r2SCAN+U run on CuMn2AlO6 (space group C2/c) finished: volume = 11 Å³/atom